Simulation summary

OH-covered m-HfO₂(1̄11) (terminal hydroxyls: 2.3 nm⁻², bridging hydroxyls: 2.3 nm⁻²), reaction [C6H6N]* + MoCl5 → Cl* + [C6H6N]MoCl4 at a full inhibitor layer of aniline (bound by aniline + OH* → C6H6N* + H2O; 4.6 per nm²), 1.31 nm² cell by HSE06-D3(BJ)//r²SCAN+rVV10 (remark: not checked against measurements) => reaction energy (from the separated reactants to the adsorbed products) -1.64 eV